We ran r2SCAN meta-GGA on CoFe5Ni3Pt (P4mm, tetragonal) (biaxial ε_∥ = +1.6%, (001) plane) and found that its DOS near E_F (about ±0.2 eV) is 0.642 states/eV per atom, its spin polarization near the Fermi level is -61.93 % and its maximum atom-resolved spin moment is 3.199 μ_B.

We ran r2SCAN+rVV10 on Al2Ge8H26N4 (P-1, triclinic) and found that its directionally averaged hole effective mass (harmonic mean) is 2.522 mₑ.

When C4Cl6 (C2/m, monoclinic) (under an applied pressure of 1.5 GPa) is calculated with r2SCAN+D3(BJ), the volume per atom is 20.6 A^3/atom.

When BaLiTe3Y (P21/m, monoclinic) is calculated with HSE06 hybrid DFT, the density is 5.054 g cm⁻³, the mean nearest-neighbour distance is 2.983 Å, the a is 9.357 Å, the unit-cell parameter b is 4.515 Å, the unit cell dimension c is 9.922 Å and the cell angle beta (conventional cell) is 105.1 deg.

We ran HSE06+D3(BJ) on C3H6Se (P21/c, monoclinic) and found that its computed electronic band gap is 4.40 eV.

When Mo2NbSnS8 (Amm2) (-2.4% uniaxial strain along [001], other dimensions held) is calculated with HSE12, the DOS near E_F (about ±0.4 eV) is 0.199 states/eV per atom.

We ran PET-OMat-S (machine-learned potential) on Fe2Pd3PtRe4 (P4mm, tetragonal) and found that its E_form is 0.27 eV/atom.

When GeS2 (P41212, tetragonal) is calculated with mBJ, the conduction-band effective mass is 0.82 mₑ.

When Ga4SbSe3 (I4/mmm, tetragonal) is calculated with DFT (PBEsol), the second-order elastic constant C33 is 126.7 GPa, the second-order elastic constant C44 is 26.71 GPa, the ν_VRH is 0.301, the polycrystalline longitudinal sound velocity is 4.176 km s⁻¹, the transverse elastic wave velocity in the polycrystal is 2.230 km s⁻¹ and the θ_D from the mean sound velocity is 269.6 K.

When Hf2NbS5Te (P3m1) is calculated with r2SCAN+rVV10, the DOS near E_F (about ±0.2 eV) is 0.370 states/eV per atom, the modulus of rigidity (Hill average) is 25.07 GPa, the VRH Young's modulus is 61.35 GPa, the second-order elastic constant C11 is 124.2 GPa, the second-order elastic constant C12 is 25.39 GPa and the second-order elastic constant C13 is 10.99 GPa.

We ran GLLB-SC on Cd4Mg3ZnS2Te6 (Cm) (+4.5% shear strain between [010] and [100]) and found that its conduction-band effective mass is 0.16 mₑ.

When Ni3Co3Ga2 (Pmmm) (+3.6% biaxial strain in the (001) plane) is calculated with HSE06 hybrid DFT (remark: doubtful: it relaxed to a cell whose proportions differ from the given one's by over 8%), the volume per atom is 12.0 A^3/atom.

We ran DFT (PBEsol) on CdHg4MgS6 (Cm, monoclinic) (-0.8% [100] uniaxial strain) and found that its conduction-band effective mass is 0.05 mₑ.

We ran revTPSS on HfZrGe2O8 (C2/m) and found that its computed smallest valence-to-conduction band gap at the same k-point is 1.629 eV.

We ran DFT (PBEsol) on Cr5Ir (P4/mmm, tetragonal) (biaxial ε_∥ = -1.5%, (001) plane) and found that its volume per atom is 11.5 A^3/atom.

We ran PET-OMat-S (machine-learned potential) on Cu7Co (I4/mmm) and found that its bulk modulus B_0 is 147 GPa.

When Al5CoNiTa (Pmm2, orthorhombic) is calculated with r2SCAN meta-GGA, the E_form is -0.33 eV/atom.

When Ag2GeS2Se2Zn (Fmm2, orthorhombic) is calculated with MACE-MPA-0+D3(BJ) (machine-learned potential), the lowest zone-center optical phonon frequency (negative if imaginary) is 33.97 cm^-1.

We ran r2SCAN meta-GGA on CuInLaSe2Te (Pm, monoclinic) and found that its E_form is -1.00 eV/atom.

When Ga2Pt4ScTa (P-6m2, hexagonal) is calculated with N12, the computed electronic band gap is 0.00 eV.

When Ba2O3Zn (Immm, orthorhombic) (+1% [100] uniaxial strain) is calculated with rigid-ion Morse (force field), the energy relative to the unstrained structure is 0.443 meV atom⁻¹ and the tension-positive uniaxial stress is 0.810 GPa.

When MgO6Sn5 (P4mm, tetragonal) is calculated with rev-vdW-DF2, the conduction-band effective mass is 0.40 mₑ.

We ran N12 on Fe2Ni5Pd (Pbam, orthorhombic) and found that its magnetization M is 1.11 Bohr magnetons per atom.

When InAl5PSb5 (P3m1) (on the lattice of InGa5PSb5) is calculated with DFT (PBEsol), the second-order elastic constant C44 is 24.76 GPa, the ν_VRH is 0.297, the polycrystalline longitudinal sound velocity is 4.665 km s⁻¹, the transverse elastic wave velocity in the polycrystal is 2.506 km s⁻¹ and the θ_D from the mean sound velocity is 274.1 K.